DFT results

According to hybrid DFT (HSE06), a Si dangling bond (backed by two Si and one O) near the interface of SiO2 on Si(001) under 1.5% biaxial compression (z = 0.8 Å into Si, with z = 0 at interface 2) (remark: one site in one model; one charge is only metastable; this method failed its lab check) has a trap energy E_T − E_V for the 0/-1 transition, referenced to the Si valence band of 1.16 eV, a (0/-1) charge transition level below the CBM of Si of -0.21 eV, a (0/-1) charge transition level above the VBM of amorphous SiO2 of 5.33 eV and an E_C − E_t (0/-1, a-SiO2) of 2.14 eV.

At the HISS level, interstitial H near the interfaces of the HfO2/SiO2/Si(001) structure (6.5 Å into the Si from interface 1, the upper (001) face of Si against SiO2, bonded to 2 Si at charge +1, bonded to 1 Si at charge -1) (remark: one site in one model; its depth differs with its charge; the same calculation in HSE06 missed its lab check) shows a trap energy E_T − E_V for the +1/-1 transition, referenced to the Si valence band of 1.06 eV.

At the TASK level, an N vacancy with added 2 H near the interface of Si3N4 on Si(001) (z = 0.1 Å into Si, with z = 0 at interface 1) (remark: one site in one model; one charge is only metastable; the same calculation in HSE06 missed its lab check) shows a trap energy E_T − E_V for the 0/-1 transition, referenced to the Si valence band of 1.10 eV.

According to TASK, H_i in the interfacial region of Si4O5N2 on Si(001) (depth of 1.9 Å in amorphous Si4O5N2 from interface 2, 1 N neighbor(s) in charge state +1, 1 Si neighbor(s) in charge state -1) (remark: one site in one model; a metastable level in HSE06; the same calculation in HSE06 missed its lab check) has a trap energy E_T − E_V for the +1/0 transition, referenced to the Si valence band of 0.88 eV.